Simulation summary

Hf3NiGe2(100) surface (space group Pnma), 10.6 Å thick film by DFT-r2SCAN => E_surf 1.91 J/m2
Ag2Cu3Al2(001) surface (space group C2/m), 6.9 Å thick film by DFT-r2SCAN => E_surf 1.12 J/m2
Mg2ZnSSe2(100) surface (space group Cmc21), 12.3 Å thick film by rev-vdW-DF2 (remark: doubtful: it includes the strain energy of another functional's geometry) => E_surf 0.56 J/m2
RhPdAs(100) surface (space group P4/nmm), 7.7 Å thick film by PET-OMat-S (machine-learned potential) => E_surf 1.08 J/m2
Ta3W2Ru(101) surface (space group P4/mmm), 12.1 Å thick film by DFT-HSE06 (remark: doubtful: it includes the strain energy of another functional's geometry) => E_surf 3.55 J/m2
Mn2NiAl3(101) surface (space group P4/mmm), 8.0 Å thick film by HISS (remark: doubtful: it includes the strain energy of another functional's geometry) => E_surf 1.51 J/m2
Ti2V2CN3(11-20) surface (space group R-3m), 7.4 Å thick film by DFT (LDA) (remark: doubtful: it includes the strain energy of another functional's geometry) => E_surf 3.11 J/m2
TiSe (space group P-6m2), (11-20) surface, 8.4 Å film by DFT-HSE06 (remark: doubtful: it includes the strain energy of another functional's geometry) => E_surf 1.23 J/m2
Mg8In3(110) surface (space group C2/m), 8.1 Å thick film by MACE-MPA-0 (machine-learned potential) => E_surf 0.66 J/m2
MgO(11-20) surface (space group P63mc), 6.5 Å thick film by DFT-r2SCAN => E_surf 1.51 J/m2; vs measured: MgO (Fm-3m): mean surface energy = 1.04 J/m² (total surface energy, extrapolated to 0 K, heat of solution)
Sr2Ag2Ga(100) surface (space group C2/c), 20.0 Å thick film by DFT-r2SCAN => E_surf 0.59 J/m2
Sr2ScNbO6(010) surface (space group P21/c), 11.4 Å thick film by DFT-HSE06 => E_surf 1.21 J/m2